Computed values

Calculations on LiCuSc₂Se₄ [I4̄2m] with LDA yield a ΔE_f of -1.2 eV atom⁻¹.
Calculations on TaPt [P4/mmm] with WC (remark: doubtful: it includes the strain energy of another functional's geometry) yield a ΔE_f of -0.7 eV atom⁻¹.
With HSE06, we obtain for V3W5 [Im-3m] (remark: doubtful: it includes the strain energy of another functional's geometry) a ΔE_f of -0.1 eV atom⁻¹.
Calculations on In₃B₂NAs₄ [R3m] with PBEsol yield a ΔE_f of 0.2 eV atom⁻¹.
With r2SCAN+D3(BJ), we obtain for Cs2RuO2Cl4 [I4/mmm] a ΔE_f of -1.5 eV atom⁻¹.
Calculations on Pb₂HgSeTe₂ [Imm2] with r2SCAN+rVV10 yield a ΔE_f of -0.4 eV atom⁻¹.
With PBEsol, we obtain for ordered Na₀.₇₅Li₀.₂₅Cl [Imm2] a ΔE_f of -1.8 eV atom⁻¹.
With AM05, we obtain for AgScGeS₄ [I4̄] a ΔE_f of -0.7 eV atom⁻¹.
With PBEsol, we obtain for ZrFe₅ [F4̄3m] a ΔE_f of -0.1 eV atom⁻¹.
Calculations on MgLa₂Al₇ [P4̄m2] with r2SCAN+D3(BJ)-ATM yield a ΔE_f of -0.4 eV atom⁻¹.
With r2SCAN+rVV10, we obtain for HfPd₂P₂ [P3̄m1] a ΔE_f of -0.8 eV atom⁻¹.
Calculations on ScInGaAl [Pmmm] with MS-PBEl (remark: doubtful: it includes the strain energy of another functional's geometry) yield a ΔE_f of -0.4 eV atom⁻¹.
Calculations on Ga₂Al₅P₄Sb₃ [R3m] with LDA (remark: doubtful: it includes the strain energy of another functional's geometry) yield a ΔE_f of -0.3 eV atom⁻¹.
Calculations on TaNb2Rh3 [P4/mmm] with PBEsol yield a ΔE_f of -0.4 eV atom⁻¹.
With vdW-DF3-opt1, we obtain for RbCs₂P [Fm3̄m] a ΔE_f of -0.2 eV atom⁻¹.
With MS0, we obtain for Ba₂CaF₆ [Immm] a ΔE_f of -4.0 eV atom⁻¹.